Compound & Theory & Zero-phonon line [eV] \\
\hline
hBN with C on B(0,0) B(1,1) N(0,0) and Be on B(1,0) at (+3, +3)% strain & ΔSCF with r²SCAN (spin-purified singlet) & 2.926 \\